CrK3Pu2Te6 (C2/m); r2SCAN+rVV10; volume magnetization μ0M: 0.37 T
MnTi4Te8 (R-3m); r2SCAN+rVV10; volume magnetization μ0M: 0.23 T; DOS spin polarization at EF: 64 %
LuO4Pu (P4/mmm); r2SCAN+U; volume magnetization μ0M: 0.48 T
CoMnPtTi (F-43m); r2SCAN meta-GGA; volume magnetization μ0M: 1.22 T; DOS spin polarization at EF: 76 %